First-principles data

CoScNa₂O₄ (P2/m); HSE12s; conduction-band effective mass: 1.01 m₀